Simulation summary

1. C₂₆H₂₄CoF₂N₈O₁₀ (P1̄): r2SCAN+rVV10 J_s 0.053 T
2. ScZr2Ir4Zn (R-3m): r²SCAN J_s 0.079 T, spin polarization P at the Fermi energy 64 %